DFT results

electron-induced ion-pair dissociation of gaseous TaF5(NH3) into NH3⁺ and TaF5⁻ | ωB97M-V//ωB97X-D3(BJ) (remark: not checked against measurements) | 0 K thermochemical limit for the reaction 10.25 eV
gas-phase dissociative ionization e⁻ + GaMe2(NC4H8) → GaMe2 + NC4H8⁺ (rearranged) + 2 e⁻, ligand: pyrrolidino | B2GP-PLYP-D3(BJ)//ωB97X-D3(BJ) (remark: not checked against measurements) | 0 K thermochemical limit for the reaction 8.63 eV
gas-phase ion-pair formation e⁻ + Hf(NH2)3(NMe2) → Hf(NH2)3⁺ + NMe2⁻ + e⁻ | ωB97M-V//ωB97X-D3(BJ) (remark: not checked against measurements) | 0 K thermochemical limit for the reaction 9.37 eV
reaction CF3OCHF2(g) + e⁻ → CF3OCF2⁺(g) + H⁻(g) + e⁻, parent molecule: difluoromethyl trifluoromethyl ether | CCSD(T)//ωB97X-D3(BJ) (remark: not checked against measurements) | 0 K thermochemical limit for the reaction 11.90 eV
the gas-phase dissociative ionization e⁻ + dmap → (CH3)2NCH2C(O)CH3⁺ + H + 2 e⁻, parent molecule: 1-dimethylamino-2-propoxyl radical | CCSD(T)//ωB97X-D3(BJ) (remark: not checked against measurements) | 0 K thermochemical limit for the reaction 8.28 eV
gas-phase ion-pair formation e⁻ + BuPO3H2 → nBu⁺ (rearranged) + PO(OH)2⁻ + e⁻, parent molecule: butylphosphonic acid | PBE0-D3(BJ)//ωB97X-D3(BJ) (remark: not checked against measurements) | 0 K thermochemical limit for the reaction 8.59 eV
the gas-phase ion-pair formation e⁻ + SbH → Sb⁺ + H⁻ + e⁻ | CCSD(T)//ωB97X-D3(BJ) (remark: not checked against measurements; an atom's spin-orbit lowering may be too small) | 0 K thermochemical limit for the reaction 10.40 eV
gas-phase dissociative electron attachment e⁻ + HfMeF2 → HfF2 + CH3⁻ | CCSD(T)//ωB97X-D3(BJ) (remark: not checked against measurements; the spin-orbit correction may lower a closed shell slightly too much) | 0 K thermochemical limit for the reaction 2.76 eV
gas-phase dissociative ionization e⁻ + FeCpH(CO)2 → FeCpH(CO) + CO⁺ + 2 e⁻ | ωB97M-V//ωB97X-D3(BJ) (remark: not checked against measurements; the double hybrid and the other functionals disagree) | 0 K thermochemical limit for the reaction 15.69 eV
gas-phase dissociative ionization e⁻ + YEtCl2 → YCl2⁺ + C2H5 + 2 e⁻ | B2GP-PLYP-D3(BJ)//ωB97X-D3(BJ) (remark: not checked against measurements) | 0 K thermochemical limit for the reaction 9.34 eV
gas-phase dissociative ionization e⁻ + AlMe2(dmp) → AlMe2⁺ + dmp + 2 e⁻, dmp: 3-dimethylaminopropyl | r2SCAN-D4//ωB97X-D3(BJ) (remark: not checked against measurements) | 0 K thermochemical limit for the reaction 10.34 eV
gas-phase dissociative ionization e⁻ + GeMe(NH2)2 → Ge(NH2)2 + CH3⁺ + 2 e⁻ | ωB97M-V//ωB97X-D3(BJ) (remark: not checked against measurements) | 0 K thermochemical limit for the reaction 10.71 eV
gas-phase dissociative electron attachment e⁻ + GeCl(OEt) → Ge(OEt) + Cl⁻ | B2GP-PLYP-D3(BJ)//ωB97X-D3(BJ) (remark: not checked against measurements) | 0 K thermochemical limit for the reaction 0.77 eV
electron-impact ion-pair formation from gas-phase W(NH2)3 yielding W(NH2)2⁺ and NH2⁻ | B2GP-PLYP-D3(BJ)//ωB97X-D3(BJ) (remark: not checked against measurements) | 0 K thermochemical limit for the reaction 9.96 eV
gas-phase dissociative electron attachment e⁻ + Hdmap → (CH3)2NCH2C(CH3)OH⁻ + H, parent molecule: 1-dimethylamino-2-propanol | CCSD(T)//ωB97X-D3(BJ) (remark: not checked against measurements) | 0 K thermochemical limit for the reaction 3.93 eV
AlI⁺ + Cl + 2e⁻ channel in electron ionization of gaseous AlClI | ωB97M-V//ωB97X-D3(BJ) (remark: not checked against measurements) | 0 K thermochemical limit for the reaction 11.72 eV